Computed values

rhombohedral LaYAl2O6 (space group No. 155), H in an interstitial position by r2SCAN => E_b of one added H atom -3.38 eV, change in cell volume induced by one extra hydrogen atom 4.4 Å³, difference in total cell magnetic moment (with minus without one interstitial H atom) 1 μ_B
Tl2EuTe2 (space group P-3m1) by r2SCAN (remark: the magnetic order is undecided) => largest atom-resolved magnetic moment 6.90 μ_B, saturation magnetisation μ_0M_s 0.43 T, FM stabilisation energy against the most favourable competing order 0.0 meV per magnetic atom
gamma′-Ni3Al (space group Pm-3m) by r2SCAN => E_form -0.4 eV per atom [lab value: formation enthalpy = -37.5 kcal/mol (L1_2)]
cubic BeWO4 (space group No. 216) by PBEsol => magnetization M 0.0 μ_B/atom
rhombohedral CsLuS2 (space group No. 166) by HSE06 => calculated VBM–CBM gap 3.0 eV
orthorhombic AcAlN2 (space group No. 64), (010)-oriented surface by r2SCAN+rVV10 => surface energy γ 1.3 J m⁻²
proton form of magnesium-containing chabazite-type AlAsO4 by r2SCAN-D4 => E_b(NH3) 159 kJ mol⁻¹, E_b(H2O) 103 kJ mol⁻¹, E_b(PH3) 62.5 kJ mol⁻¹
orthorhombic UReO6 (space group No. 62) by r2SCAN => average volume per atom 15 Å³ per atom